## CuNb13O33 [C2/m], neutral Cu vacancy, Cu-rich
r²SCAN results
formation energy E_f: 0.23 eV

## Gd2WO6 [P2_12_12_1], neutral O vacancy, 4a site (0.19, 0.64, 0.82), O-rich conditions
r²SCAN results
formation energy E_f: 5.87 eV